DFT results

MgPd2Zn (space group #123), (110) facet, slab thickness = 6.2 Å
functional: r²SCAN
remark: doubtful
density of states within about 0.2 eV of the Fermi energy: 0.379 states/eV per atom

Zr3TaC2N2 (space group R-3m), (11-20) surface, 6.4 Å film
functional: r²SCAN
remark: doubtful
density of states within about 0.2 eV of the Fermi energy: 0.427 states/eV per atom

HfPt2Si2 (space group I4/mmm)
functional: vdW-DF-C09
density of states within about 0.2 eV of the Fermi energy: 0.554 states/eV per atom

CoMoRh2 (space group #139), (100) facet, slab thickness = 5.6 Å
functional: LDA
density of states within about 0.2 eV of the Fermi energy: 1.809 states/eV per atom
spin polarization around the Fermi energy: -24.44 %
largest atomic spin magnetic moment: 1.549 μ_B

S3SnTeW (space group #44), (110) facet, slab thickness = 10.5 Å
functional: PBEsol
density of states within about 0.2 eV of the Fermi energy: 0.348 states/eV per atom

PtZn3 (space group #139), (100) facet, slab thickness = 3.7 Å
functional: HSE06
remark: doubtful
density of states within about 0.2 eV of the Fermi energy: 0.303 states/eV per atom

AgSnY, (10-10) film, approximately 8 Å thick, with Cd on the outermost Ag sites
functional: r²SCAN
density of states within about 0.2 eV of the Fermi energy: 0.686 states/eV per atom

rutile WO2 (space group P42/mnm), (101) surface, 7.1 Å film
functional: rev-vdW-DF2
density of states within about 0.2 eV of the Fermi energy: 0.347 states/eV per atom

Al5Ir4Ti (space group #123)
functional: rev-vdW-DF2
density of states within about 0.2 eV of the Fermi energy: 0.269 states/eV per atom

LaYAl2 (space group P4/mmm), (110) surface, 15.5 Å film
functional: r²SCAN
density of states within about 0.2 eV of the Fermi energy: 0.448 states/eV per atom

CGeV2 (space group #160), (11-20) facet, slab thickness = 7.4 Å
functional: HSE06
density of states within about 0.2 eV of the Fermi energy: 0.273 states/eV per atom
spin polarization around the Fermi energy: -5.80 %
largest atomic spin magnetic moment: 1.425 μ_B

Mn3Co4Ga (space group I4/mmm), (100) surface, 6.0 Å film
functional: HSEsol
density of states within about 0.2 eV of the Fermi energy: 0.306 states/eV per atom
spin polarization around the Fermi energy: 3.54 %
largest atomic spin magnetic moment: 3.886 μ_B

Al6Ti (space group #12), (100) facet, slab thickness = 14.2 Å
functional: PBEsol
density of states within about 0.2 eV of the Fermi energy: 0.575 states/eV per atom

Au2MoPd2 (space group #164)
functional: LDA
density of states within about 0.2 eV of the Fermi energy: 0.789 states/eV per atom

IrNi3Se8 (space group P-3m1), sheet, 1 layer
functional: HSE06+D3(BJ)
density of states within about 0.2 eV of the Fermi energy: 0.365 states/eV per atom

HfScTe4 (space group #10), sheet, 2 layers thick
functional: r²SCAN+D3(BJ)
density of states within about 0.2 eV of the Fermi energy: 0.392 states/eV per atom

Mo2TaW (space group #123), (110) facet, slab thickness = 6.7 Å
functional: r²SCAN
remark: doubtful
density of states within about 0.2 eV of the Fermi energy: 1.007 states/eV per atom

TaCo2NiSi5, (11-20) film, about 8 Å thick (on the ordered crystal's own axes), with Ru for the outermost Co
functional: PBEsol
density of states within about 0.2 eV of the Fermi energy: 0.502 states/eV per atom

PTe2Y3, (10-10) film, film thickness ~11 Å, plane indexed on the ordered lattice, S replacing the outermost Te atoms
functional: HISS
density of states within about 0.2 eV of the Fermi energy: 0.445 states/eV per atom

Ca8Ga2Si (space group #12), (100) facet, slab thickness = 8.5 Å
functional: BEEF-vdW
density of states within about 0.2 eV of the Fermi energy: 0.987 states/eV per atom

PtTi (space group #62)
functional: PBEsol
density of states within about 0.2 eV of the Fermi energy: 0.726 states/eV per atom

Se6SnTaZr (space group #8), sheet, layer count 1
functional: r²SCAN+D3(BJ)
density of states within about 0.2 eV of the Fermi energy: 0.245 states/eV per atom

TaWCr2 (space group Fm-3m), (110) surface, 6.4 Å film
functional: HSE03+SOC
density of states within about 0.2 eV of the Fermi energy: 0.817 states/eV per atom

AsSn3Te2 (space group #12), (001) facet, slab thickness = 13.1 Å
functional: LDA
density of states within about 0.2 eV of the Fermi energy: 0.430 states/eV per atom